Computed values

compound	system	theory	remark	result
H as an interstitial at the interface of TiN(001) on In0.5Ga0.5As(001)	0.72×10¹⁴ per cm²	r2SCAN	the contact is strongly strained; an idealized interface; this method failed its lab check on Si and Ge	E_seg (relative to bulk In0.5Ga0.5As) -1.62 eV; E_seg (relative to bulk TiN) -2.49 eV
CuTe(001)/Bi2SiO5(100) stack	-	r²SCAN+rVV10 with HSE06 band edges	this method failed a lab check: a barrier's change between two metals on one substrate	p-type Schottky barrier 1.90 eV